## zinc-blende Si<sub>0.5</sub>Ge<sub>0.5</sub> (F-43m, cubic), -1.2% biaxial strain parallel to (110)
DFT-PBE results
E(ε) − E(0): 3.574 meV per atom
average in-plane normal stress (+ tensile, − compressive): -2.166 GPa

## Cd<sub>5</sub>ZnSSe<sub>5</sub> (Cm, monoclinic), uniaxially strained by +1.2% along [010]
Stillinger-Weber (force field) results
E(ε) − E(0): 1.018 meV per atom
uniaxial stress (+ tensile, − compressive): 1.023 GPa

## Ge3Si (R-3m), +1% biaxial strain in the (0001) plane
rev-vdW-DF2 results
E(ε) − E(0): 2.243 meV per atom
average in-plane normal stress (+ tensile, − compressive): 1.530 GPa

## ordered Al<sub>0.5</sub>Ga<sub>0.5</sub>As (P-4m2, tetragonal), -0.8% biaxial strain parallel to (001)
PET-OMat-S (machine-learned potential) results
E(ε) − E(0): 1.005 meV per atom
average in-plane normal stress (+ tensile, − compressive): -0.857 GPa

## cubic barium metatitanate (Pm-3m, cubic), -1.2% biaxial strain parallel to (001)
DFT-PBE results
E(ε) − E(0): 3.945 meV per atom
average in-plane normal stress (+ tensile, − compressive): -3.921 GPa

## Pb2STe (C2/m), -1.5% uniaxial strain along [001]
DFT-PBEsol results
E(ε) − E(0): 1.124 meV per atom
uniaxial stress (+ tensile, − compressive): -0.795 GPa

## In2Ga2SSe3 (P3m1), -1% uniaxial strain along [11-20]
DFT-HSE06 results
remark: doubtful: it includes the strain energy of another functional's geometry
E(ε) − E(0): 1.618 meV per atom

## ScHf3 (P63/mmc), +1.6% uniaxial strain along [0001], other dimensions held
PET-OMAD-S (machine-learned potential) results
E(ε) − E(0): 2.625 meV per atom
uniaxial stress (+ tensile, − compressive): 2.403 GPa